DFT results

C (carbon) (Fd3̄m, cubic) ((111) equi-biaxial tensile straining with free Poisson relaxation perpendicular to the plane) was studied in DFT (r2SCAN), where its C–C distance for the most elongated neighbor pair under 0% biaxial strain equals 1.541 angstrom, its C–C distance for the most elongated neighbor pair under 0.8% biaxial strain equals 1.552 angstrom, its C–C distance for the most elongated neighbor pair under 2% biaxial strain equals 1.568 angstrom, its C–C distance for the most elongated neighbor pair under 4% biaxial strain equals 1.595 angstrom, its C–C distance for the most elongated neighbor pair under 6% biaxial strain equals 1.623 angstrom and its C–C distance for the most elongated neighbor pair under 8% biaxial strain equals 1.651 angstrom.